According to HSE06@PBE, a (110)-oriented surface of chalcopyrite magnesium silicon phosphide (4.1 Å thick film) has an ionization energy of 6.0 eV. According to HSE06, a (110)-oriented surface of rocksalt tin telluride (9.1 Å thick film) has an ionization energy of 4.7 eV. According to HSE06@PBE, a (010)-oriented surface of monoclinic GeHfO4 (P2_1/m) (7.8 Å thick film) has an ionization energy of 8.7 eV. At the PBEsol level, a (010)-oriented surface of monoclinic Li4Cl3Br (C2/m) (5.5 Å thick film) shows an ionization energy of 6.1 eV. At the PBE+D3(BJ) level, a sheet of MnC2O6 (P21/c) (1 layer) shows an ionization energy of 8.4 eV. According to vdW-DF, a (11-20)-oriented surface of rhombohedral Mg2CdZnO4 (R3m) (6.2 Å thick film) has an ionization energy of 5.1 eV. At the PBE0@PBE level, a (110) film of gallium antimonide (GaSb) (t ≈ 11 Å, outermost Sb atoms replaced with P) shows an ionization energy of 5.4 eV. At the HSE06@PBE level, the (100) surface of SnSi3 (Pmn21) (4.0 Å film, hydrogen-capped) shows an ionization energy of 5.4 eV. At the LAK level, the (100) surface of GeSi5 (Imm2) (7.8 Å film, hydrogen-capped) shows an ionization energy of 4.9 eV. At the PBE level, the (010) surface of HfZrO4 (Cmmm) (10.4 Å film) shows an ionization energy of 6.9 eV. At the PBE level, the (11-20) surface of SnCdSeTe (R3m) (6.5 Å film) shows an ionization energy of 4.9 eV. According to PBE, a (100)-oriented surface of tetragonal RuCoNiCu (I-4m2) (3.6 Å thick film) has an ionization energy of 4.8 eV.